{"formula": "AuNiSb", "sg": "F-43m", "case": "(110) surface, 10.6 Å film", "xc": "DFT-PBEsol", "remark": "doubtful", "near-Fermi-level density of states (DOS, window half-width ≈ 0.2 eV) [states/eV per atom]": 0.644}
{"formula": "monoclinic Ta2Si3C5", "sg": "Cm", "xc": "DFT-r2SCAN", "Ta–neighbour distance averaged over the 4 closest atoms [Å]": 2.090}
{"formula": "(110) tetragonal Ti5CN4 surface", "sg": "I4/mmm", "case": "4.2 Å film", "xc": "DFT-PBEsol", "near-Fermi-level density of states (DOS, window half-width ≈ 0.2 eV) [states/eV per atom]": 0.475}
{"formula": "Sc5Se4S", "sg": "I4/m", "case": "Te substituting for Se, 1 in 12", "xc": "vdW-DF2", "remark": "doubtful: it includes the strain energy of another functional's geometry", "substitution energy [eV]": 1.25}
{"formula": "trigonal Ti6Al2N", "sg": "P-3m1", "case": "neutral aluminum antisite on the titanium site, 27-atom cell, from the pure elements", "xc": "DFT-r2SCAN", "formation energy E_f [eV]": 0.31}
{"formula": "(110) tetragonal TiV2 surface", "sg": "I4/mmm", "case": "10.7 Å film", "xc": "DFT-HSE06", "remark": "doubtful: it includes the strain energy of another functional's geometry", "surface energy γ [J/m2]": 2.39}
{"formula": "cubic La3RhIn4", "sg": "Im-3m", "xc": "HISS", "remark": "doubtful: it includes the strain energy of another functional's geometry", "energy relative to the composition-weighted average of RhIn and LaIn in their Pm-3m forms [meV per atom]": 382.6}
{"formula": "NaBiTi2O6", "sg": "P4mm", "case": "neutral Ti vacancy, 40-atom cell, from the pure elements", "xc": "r2SCAN+D3(BJ)-ATM", "formation energy E_f [eV]": 12.84}
{"formula": "orthorhombic Sr2CeO4", "sg": "Pbam", "xc": "DFT-PBEsol", "computed max. energy gap near EF [eV]": 2.275, "computed highest occupied to lowest unoccupied eigenvalue gap [eV]": 2.275}
{"formula": "monoclinic SnPb5S3TeSe2", "sg": "Cm", "xc": "DFT-r2SCAN", "threshold energy for strong absorption (10 per micrometer) [eV]": 1.567, "spectral reflectance at 589 nm [%]": 49.14, "optical constant n at 589 nm": 5.298, "absorption index k at 589 nm": 1.414, "optical constant n at 193 nm": 0.984, "absorption index k at 193 nm": 1.575}
{"formula": "FrLiPo", "sg": "P4/nmm", "case": "(100) surface, 15.4 Å film", "xc": "r2SCAN+SOC", "remark": "doubtful: it includes the strain energy of another functional's geometry", "surface energy γ [J/m2]": 0.24}
{"formula": "(110) B3 LiCl surface", "case": "3.8 Å film", "xc": "DFT (LDA)", "surface energy γ [J/m2]": 0.31}
{"formula": "monoclinic Ca2PtGe2", "sg": "C2/m", "case": "lead on the germanium site (4-fold site), 1 in 12", "xc": "rMS-RPBEl", "near-Fermi-level density of states (DOS, window half-width ≈ 0.4 eV) [states/eV per atom]": 0.412}
{"formula": "(0001) rhombohedral Fe2Co2Ge surface", "sg": "R-3m", "case": "12.4 Å film", "xc": "DFT-r2SCAN", "near-Fermi-level density of states (DOS, window half-width ≈ 0.2 eV) [states/eV per atom]": 0.425, "spin polarisation in the vicinity of the Fermi level [%]": -19.86, "maximum local spin moment [μB]": 3.150}
{"formula": "cubic Nb6PtGe", "sg": "Pm-3", "case": "neutral platinum vacancy, 32-atom cell, from the pure elements", "xc": "rMS-RPBEl", "remark": "doubtful: it includes the strain energy of another functional's geometry", "formation energy E_f [eV]": 4.85}
{"formula": "(100) monoclinic V7Mo2 surface", "sg": "C2/m", "case": "13.5 Å film", "xc": "DFT-HSE06", "work function Φ [eV]": 3.74}
{"formula": "(001) tetragonal BaPt4Si4 surface", "sg": "I4/m", "case": "6.9 Å film", "xc": "DFT-r2SCAN", "surface energy γ [J/m2]": 1.13}
{"formula": "RbKCdO2", "sg": "I4mm", "case": "(100) surface, 8.0 Å film", "xc": "DFT-r2SCAN", "surface energy γ [J/m2]": 0.36}
{"formula": "tetragonal CaCu4Sb2", "sg": "P4_2/mnm", "xc": "DFT-PBEsol", "computed energy gap [eV]": 0.00}
{"formula": "chalcopyrite CuAlTe2", "case": "cadmium on the copper site, 1 in 8", "xc": "DFT-PBEsol", "computed max. energy gap near EF [eV]": 0.972, "computed highest occupied to lowest unoccupied eigenvalue gap [eV]": 0.000, "experiment": "undoped CuAlTe2 (chalcopyrite, I-42d): band gap 2.06 eV (300 K)"}
{"formula": "ScBi2SbSe6", "sg": "Cm", "xc": "rVV10", "remark": "doubtful", "hole effective mass (harmonic mean over directions) [m_0]": 0.506}
{"formula": "As2O3", "case": "neutral oxygen vacancy (site 2 of 3) in a sheet, 20-atom cell", "xc": "DFT-HSE06", "vertical distance between the top and bottom atoms [Å]": 2.138, "average displacement of first-nearest-neighbor atoms away from the defect site [Å]": -0.231, "maximum atomic displacement in the host lattice [Å]": 0.849}
{"formula": "tetragonal ZrCu2Si2", "sg": "I4/mmm", "xc": "SevenNet-0 (machine-learned potential)", "volume per atom [Å³ per atom]": 14.5}
{"formula": "(100) orthorhombic ordered Ga0.5Al0.5Sb surface", "sg": "Pca2_1", "case": "15.0 Å film", "xc": "PET-OMat-S (machine-learned potential)", "surface energy γ [J/m2]": 0.35}
{"formula": "orthorhombic CrCoB", "sg": "Fmmm", "xc": "DFT-HSE06", "computed energy gap [eV]": 0.00}
{"formula": "Ti4AlN3", "sg": "P63/mmc", "case": "S substituting for N (site 2 of 2), 16.7% S", "xc": "TM", "remark": "doubtful", "net spin magnetisation per cell [μB]": 0.404, "maximum local spin moment [μB]": 0.157}
{"formula": "ZrSe3", "case": "Sb substituting for Se (3-fold site) in a sheet, 8.33% Sb", "xc": "DFT-PBEsol", "remark": "doubtful: the cells may differ in a second way, such as a distortion that only some of them made, so their differences needn't come from the stated change", "near-Fermi-level density of states (DOS, window half-width ≈ 0.4 eV) [states/eV per atom]": 0.285}
{"formula": "orthorhombic Mg2SiO4", "sg": "Cmc2_1", "case": "cobalt on the magnesium site (6-fold site), 12.5% Co", "xc": "SOGGA11", "net spin magnetisation per cell [μB]": 3, "maximum local spin moment [μB]": 2.551}
{"formula": "rhombohedral Ir4As4TeSe3", "sg": "R3", "xc": "vdW-DF2", "E_f [eV atom⁻¹]": -0.27}
{"formula": "monoclinic Ba2MgSn2", "sg": "C2/m", "xc": "DFT-PBEsol", "volume per atom [Å³ per atom]": 33.9}
{"formula": "(001) monoclinic AuAsTe surface", "sg": "C2/m", "case": "6.6 Å film", "xc": "r2SCAN+D3(BJ)", "computed energy gap [eV]": 0.42}
{"formula": "orthorhombic Sc4Nb4Bi3As", "sg": "Amm2", "xc": "r2SCAN-L", "near-Fermi-level density of states (DOS, window half-width ≈ 0.4 eV) [states/eV per atom]": 0.731}